DFT results

Experimentally, PdS2 (Pbca) has a density of 4.75 g/cm³. Within HSE06+D3, PdS2 (space group P-3m1) is found to have a density ρ of 5.83 g/cm^3. Pb3Sb4O9 (space group R3) was studied in r²SCAN, where its density ρ equals 6.19 g/cm^3, its energy relative to competing phases equals 95 meV atom⁻¹ and its E_coh per atom equals 4.03 eV per atom.